Calculations on the breakup of the free negative ion RuCl(OH)⁻ into Ru(OH) and Cl⁻ fragments with ωB97M-V//ωB97X-D3(BJ) (remark: not checked against measurements) yield a ΔE_diss(0 K) of 2.65 eV.
Calculations on polar orthorhombic (Pca21) ZrO2 with Sn on 6.25% of the cation sites and uncompensated vacancies on 1.56% of the O sites (stress-free, one quasi-random Zr30Sn2O63 cell, uniform polarization reversal with oxygen crossing the cation planes, through Pbcm) with LDA (remark: the same calculation in r2SCAN+rVV10 missed its lab check; real films switch at far lower fields) yield an intrinsic coercive field for forward switching, from the steepest slope of the energy path of 13.1 MV/cm and an intrinsic coercive field for backward switching, from the steepest slope of the energy path of 13.0 MV/cm.
With RPBE, we obtain for the Σ55 (756)[11-2] symmetric tilt grain boundary in bcc Nb (remark: not checked against measurements; the work of separation may be too high) a work of separation of 3.26 J/m².
Calculations on the reaction CH3CHC(O)CCHC* → CH2CHC(O)CCHC* + H* on Mo(110) with rev-vdW-DF2 (remark: this method missed its lab check) yield an intrinsic activation energy of the surface step, from the adsorbed reactant of 0.34 eV.
Calculations on a surface Ru atom (bonded to H, 6 Al and 4 Ru; level with the adsorbate-free surface's top heavy atom; one of 3 alike) beside reacted SiH3(NEt2) (split into C4H11NSi (on Al and Ru) and 2 × H (on Ru)) on clean RuAl(110) (surface coverage 1.00 nm⁻²) with r2SCAN ΔSCF on r2SCAN+rVV10 geometries (remark: its lab check passed, but had no case like this; its calibration, in a metal, may not carry over; other products may be lower) yield a Ru 3d5/2 BE (vs. EF, one-point calibration to experiment) of 278.65 eV.
Calculations on a capacitor at V = 0 (film: wurtzite Al0.67Sc0.33N (0001), both electrodes: HfN (111) with N termination) (8 cation layers thick, ordered alloy with minority cations in zigzag chains, rock-salt HfN strained to match the film, abrupt interfaces, single domain) with LDA on r2SCAN+rVV10 geometries (remark: the same calculation in HSE06 missed its lab check; an electrode reconstructed) yield an EC − EF at the interface that the polarisation points away from of 1.59 eV, a Φn (P pointing toward the interface) of 0.88 eV, a hole Schottky barrier height with polarization pointing away from the interface of 1.00 eV and a Φp (P pointing toward the interface) of 1.71 eV.
With B3LYP-D4/C-PCM, we obtain for the first intermediate in the aqueous cleavage of the Si-N bond of Si(NH2)2(OH)-NHSiH3 (a cluster model of silicon nitride) by two HF (3 further explicit waters, etchant at 1 mol/L, its parts already together, associative path; at this point: adduct) a Si–N distance to the leaving group of 1.768 Å, a d(Si–F) of the new bond of 1.711 Å and a bond angle between the newly attached and departing groups of 91 °.
Calculations on wurtzite AlN with 8.33% Lu on the cation sublattice (zero external stress, random alloy modelled by one Al44Lu4N48 SQS, no domain walls) with PBEsol (remark: the same calculation in r2SCAN+rVV10 missed its lab check) yield a piezoelectric coefficient d33 of 8.5 pm/V, a piezoelectric coefficient d31 of -3.5 pm/V, a piezoelectric coefficient d15 of -3.2 pm/V and an effective d33,f of a film clamped by its substrate, along c of 5.87 pm/V.